DFT results

We ran ωB97M-V//ωB97X-D3(BJ) on the gas-phase fragmentation [Cr(CO)4]⁺ → [Cr(CO)3]⁺ + CO (remark: not checked against measurements; far from the other functionals; a ground state's spin is unsure) and found that its dissociation energy at 0 K is 0.71 eV.

We ran r²SCAN+rVV10 on the etch step (*NH)2(*O)SiF + H2O(g) → (*NH)2SiF(OH) + *OH (H2O breaking the Si-O back bond; NH in place of two of the site's O neighbours) on α-cristobalite SiO2(101) slab terminated by 4.9 single Si–OH groups per nm² of surface (cell area 1.63 nm²) and found that its highest occupied level of the slab (before the step, relative to vacuum) is -7.32 eV, its lowest unoccupied level of the slab (before the step, relative to vacuum) is -1.47 eV and its change in the cell's outward dipole (at the transition state, from the surface before the step) is 0.12 e Å.

When an aluminum–oxygen defect pair (Al_Zn–O_i) in InGaZnO4 in P2/m, No. 10 (Ga and Zn ordered in rows, charge 0, spin 1/2, about C1 symmetry, nucleus: In with 6 O at 2.16 to 2.23 Å, 3.44 Å from the atom with the most spin) is calculated with DD-PBE0 on HSE06 geometries (remark: this charge is never the stable one), the quadrupole coupling eQVzz/h of ¹¹⁵In is 138 MHz and the net spin on the atom (in its Voronoi cell) is 0.000 electrons.

We ran r²SCAN ΔSCF on r²SCAN+rVV10 geometries on an N atom (in C8H25N4Sn; bonded to 2 C and Sn; accepting an H bond from O) of reacted Sn(NMe2)4 (turned into C8H25N4Sn (with H from the slab, on Hf and O)) on a-HfO2 functionalized with OH at 6.7 groups/nm² (surface coverage 0.84 nm⁻²) (remark: not checked against measurements; one small patch, and a learned potential made the glass; other products may be lower) and found that its core-level N 1s binding-energy shift (relative to N bonded to 2 C and Sn in gaseous Sn(NMe2)4) is -0.56 eV, its initial-state part of the N 1s shift (relative to N bonded to 2 C and Sn in gaseous Sn(NMe2)4) is 0.42 eV and its final-state (screening) part of the N 1s shift (relative to N bonded to 2 C and Sn in gaseous Sn(NMe2)4) is -0.98 eV.